First-principles data

Compound; Theory; Remark; Hopping diffusion barrier in the easiest direction [eV]; Barrier for exchange with a surface atom [eV]
Co_1 on Mg(0001); PBEsol; the same calculation in r2SCAN+rVV10 missed its lab check on barriers; 0.022; 0.123